rev-vdW-DF2 predicts that an ordered monolayer of the amine C12H27N (R-NH2 → RNH2*, R = dodecyl) on bare Ag(111) (3.97 molecules per nm², 2 per cell) has a number of gauche defects in the chains of 0 per cell, an average number of bonds anchoring the adsorbate to the surface of 1 per molecule and an average N–Ag bond length (molecule–surface) of 2.48 Å. DFT-PBEsol predicts that the band of the bend of SiH bonded to three Si (6 modes per cell) at the reacting site after the step Si-H* + SiCl4 → Si-SiCl3* + HCl on 2×1-reconstructed (100) face of silicon with one hydrogen atom chemisorbed on every dimer atom (1.2 nm² supercell) (remark: not checked against measurements; the product may have lower forms) has an out-of-plane IR intensity per cell of 0.8 km/mol. DFT-r2SCAN gives Sn migration by the vacancy mechanism in Nb2N (P-31m) (on Nb's site, paired with a vacancy of Nb) (remark: this method missed its lab check) an activation energy of diffusion at a fixed vacancy concentration of 2.86 eV. DFT-r2SCAN gives substitutional Ge on the Si site adjacent to substitutional Ti on the Si site (Ge_Si–Ti_Si) in beta-Si3N4 (P63/m) (charge 0, atom: N with 1 Si at 1.71 Å, 1 Ge at 1.82 Å and 1 Ti at 1.87 Å, 1.8 Å from the defect) a ground-state q_Bader(N) of -1.83 e and a change in N Bader charge relative to the perfect crystal of 0.50 e. DFT-PBEsol gives the band of the wag of H bonded to B and Si (mixed with the motion of the slab's own bonds; twist of BH2 bonded to two Si; one mode per cell) at the reacting site after the step B2H6(g) → BH3* + BH3(g) (at the two atoms of one dimer (bare Si and bare Si)) on otherwise H-covered Si0.25Ge0.75(001)-2×1 (2.5 nm² cell) (remark: not checked against measurements; the product may have lower forms; rough, from few k-points) an IR intensity per cell summed over both in-plane directions of 130 km/mol. r2SCAN on HSE06 geometries gives substitutional Mg on the Al site adjacent to H in an interstitial position (Mg_Al–H_i) in θ-Al2O3 (charge +1, spin 1/2, on the Al site with 6 O at a mean 1.93 Å, about C1 symmetry, nucleus: O with 2 Al at 1.73 Å and 1 Mg at 1.94 Å, 2.82 Å from the atom with the most spin) (remark: HSE06, which gave the structure, may spread the hole too far; in a test radical the isotropic part was over 25% off the all-electron value) an isotropic ¹⁷O hyperfine constant A_iso of -6.38 MHz and a uniaxial hyperfine constant b of the oxygen-17 nucleus (A∥ = a + 2b) of -7.49 MHz. r2SCAN+rVV10//rev-vdW-DF2 predicts that CH3Cl adsorbed on the Hf/N termination of HfN(100) (remark: the same calculation in rev-vdW-DF2 missed its lab check) has an adsorption energy E_ads (negative = bound) of -0.69 eV and an E_form (ref. CH4(g), HCl(g), H2(g)) of 0.25 eV. DFT-PBEsol gives AlN (F-43m) (under (111)[1-10] shear, all other stress components relaxed) (remark: not checked against measurements) a critical engineering shear strain at the stress peak of 28 %. rev-vdW-DF2//r2SCAN+rVV10 gives the reaction SnH4(g) → SnH3* + H* (dissociative adsorption) at the two atoms of one dimer (bare Ge and bare Ge) on otherwise Cl-covered Ge(001)-2×1 (2.56 nm² cell) (remark: not checked against measurements) an adsorption energy prior to reaction, negative for binding of -0.79 eV and an E(product) − E(separated reactants) of -1.70 eV. harmonic transition-state theory on r2SCAN+rVV10//rev-vdW-DF2 gives the dissociation of RhH(CO)4* into RhH(CO)3* and CO* on the Rh(111) surface precovered with CO at 7.9 nm⁻² (1.01 nm² surface supercell) (remark: the same calculation in rev-vdW-DF2 missed its lab check on clean surfaces' barriers; a bond is so stretched that an adsorbate may be little more than its pieces; a ligand is bound by another atom than usual; a pose with a barely broken bond is lower; an adsorbed state may be short-lived; the saddle has no imaginary mode on a rigid slab; the slab's lower magnetic state isn't used; may be too fast, as any rise to the separated fragments isn't counted) a log10(kf/s⁻¹) at 200 °C of 12.6, a log10(kf/s⁻¹) at 300 °C of 12.6 and a log10(kf/s⁻¹) at 400 °C of 12.6. ωB97M-V//r2SCAN+rVV10 gives GeH4 adsorbed on hydroxylated bixbyite In2O3(111), with 3.4 bridging OH per nm² (coverage 0.56 per nm², intact) (remark: not checked against measurements) an adsorption energy (negative if bound) of -0.42 eV. LAK on r2SCAN geometries predicts that an O atom (bonded to 2 In and 2 Zn; to 2 In and 1 Zn without the defect; 3.45 Å from the defect) at interstitial H (charge -1; as a hydroxyl; nearest metals Zn at 2.5 Å, Zn at 2.5 Å, Zn at 2.5 Å, Zn at 2.6 Å and Zn at 3.1 Å) in amorphous indium zinc oxide with an atomic In:Zn ratio of 1:5 (remark: such values missed their lab check; a learned potential made the glass; it may ionize in a larger cell; metals trap two of the electrons, and in HSE06 such forms are almost never as stable as charge +1) has a NQCC C_Q for ¹⁷O of 2.86 MHz. r2SCAN on r2SCAN+rVV10 geometries predicts that an O atom (bonded to H and C) of intact adsorbed acetylacetone (enol) on clean, dimerized Si0.5Ge0.5(100) with p(2x2) dimer buckling (adsorbate coverage of 0.82 per nm²) (remark: one random arrangement of the alloy) has a Bader atomic charge q(O) in the electronic ground state of -1.17 e, a net Bader charge of the core-ionized oxygen atom, core-hole charge included of -0.75 e and a gain in QTAIM electron population of the adsorbate due to the core hole (exaggerates the charge transfer) of 0.35. DFT-r2SCAN gives an O atom (bonded to 3 Ga; 2.64 Å from the defect) at an O vacancy holding two H (charge +2; as one H on metal and a hydroxyl; the missing O was bonded to 3 Ga; nearest metals Ga at 1.7 Å, Ga at 2.1 Å, Ga at 2.9 Å, Ga at 3.3 Å and Ga at 3.4 Å) in Ga2O3 in the amorphous state (remark: such values missed their lab check; a learned potential made the glass) a NQCC C_Q for ¹⁷O of 5.44 MHz and an asymmetry parameter of the nuclear quadrupole interaction of 0.24. ωB97X-D3(BJ) gives the transition state of the gas-phase ligand exchange Cu(acac)2 + SiH(CH3)3 → CuH(acac) + Si(CH3)3(OC(CH3)(CHC(CH3)(O))) (doublet path; acac: acetylacetonate) a r_Cu–O (breaking bond) of 1.99 Å, a Cu–O Mayer BO (bond being broken) of 0.51, a r_Si–H (breaking bond) of 1.67 Å, a Si–H Mayer BO (bond being broken) of 0.47, a Cu-H distance (forming bond) of 1.61 Å and a Mayer's bond order for the nascent copper-hydrogen bond of 0.47. DFT-r2SCAN gives a single Ta impurity in carbon-doped silicon oxide (SiCOH) with 25% CH2 bridging (in charge state +1, mean value across supercells) (remark: not checked against measurements; the glass is a bond-switching model; an electronic state is unsure; a saddle is unconfirmed; a lower path may be missing) a diffusion barrier for 10 Å of travel starting at the global-minimum site of 4.94 eV. ωB97M-V/C-PCM//B3LYP-D4 predicts that the SiH(GeH3)2-H cluster modelling SiGe, with its Si-H bond oxidized by CH3C(O)OOH + HF in aqueous solution (3 more explicit waters, c(etchant) = 1 mol/L, etchant preassembled, oxidation in one step) (remark: this method missed its lab check; the change with temperature is unreliable) has a log10 of the reaction rate per bond in 1/s from the Eyring equation at 80 °C with the preassociated etchant complex at 1 M of -10.1. ωB97M-V/SMD//B3LYP-D4 with no outer waters predicts that the reaction [Ce(H2O)8]³⁺ + NO2⁻ ⇌ [Ce(NO2)(H2O)7]²⁺ + H2O in aqueous solution (ligand, in any protonation state: nitrite) (remark: this method missed its lab check; the method's mean absolute error on like measurements is 9.3 log units) has a lg K for complex formation at 25 °C of 6.2 and a ΔrG⦵(25 °C) of -35.5 kJ mol⁻¹. HSE06 on r2SCAN geometries predicts that a Ga atom (bonded to 4 O and 1 H; to 4 O without the defect; 1.74 Å from the defect) at interstitial H (charge -1; as H on metal; nearest metals Zn at 1.7 Å, Ga at 1.7 Å, Zn at 2.5 Å, Zn at 2.9 Å and Zn at 3.1 Å) in amorphous oxide with a metal composition of In:Ga:Zn = 1:3:6 (remark: such values missed their lab check; a learned potential made the glass; usually not the lowest form at this charge) has a NQCC C_Q for Ga-71 of 16.4 MHz. RPBE gives W substituted for Cu at the (211) twin boundary of θ-phase CuAl2 (one solute per 0.74 nm² of boundary area) (remark: not checked against measurements; may depend strongly on the coverage) a change in Griffith work of interfacial separation per solute atom (Rice-Wang, negative if embrittling), solute kept at the site where cleavage finds it of 0.33 eV. r2SCAN with semicore states gives a Ga atom (bonded to 5 O at 1.83 to 2.31 Å) in amorphous In-Ga oxide (In:Ga = 1:5) (defect-free, quenched sample 7) (remark: such values missed their lab check; a learned potential made the glass; the sign means little, as η is near 1) a NQCC C_Q for Ga-71 of -11.6 MHz. HSE06 on r2SCAN geometries predicts that an In atom (bonded to 5 O; 3.58 Å from the defect) at two interstitial H from a split H2 (charge 0; as one H on metal and a hydroxyl; the metals nearest to either H are Zn at 1.7 Å, Zn at 1.8 Å, In at 2.7 Å, Zn at 2.7 Å and Zn at 2.7 Å) in amorphous oxide with a metal composition of In:Ga:Zn = 5:1:6 (remark: such values missed their lab check, which had only other elements; a learned potential made the glass) has a ¹¹⁵In quadrupole coupling C_Q (eQV_zz/h) of -135 MHz. r2SCAN+rVV10//rev-vdW-DF2 gives CH3CH2OH* → CH2CH2OH* + H* on Mo(110) precovered with 10.7 O/nm² (1.12 nm² surface supercell) (remark: the same calculation in rev-vdW-DF2 missed its lab check on clean surfaces' barriers; the layer rearranges into a lower form than its reference; the layer has a lower arrangement that the search missed; the layer rearranges into a higher form than its reference, and a lower one may exist) a reverse activation barrier from the separately adsorbed products of 1.14 eV. DFT-r2SCAN predicts that N migration by the interstitial mechanism in wurtzite BeO (P63mc) (path: the lowest for long-range travel, charge -1) (remark: a rival form or path lies close; not checked against measurements) has an energy barrier to migration with the cell volume changed hydrostatically by -1.5% of 1.676 eV, an energy barrier to migration with the cell volume changed hydrostatically by +1.5% of 1.675 eV, an Em at +2% biaxial (001) in-plane strain of 1.415 eV, a lowest migration barrier over all orientations with uniaxial stress along [100] giving -1% strain of 1.655 eV and a lowest migration barrier over all orientations with uniaxial stress along [100] giving +1% strain of 1.591 eV.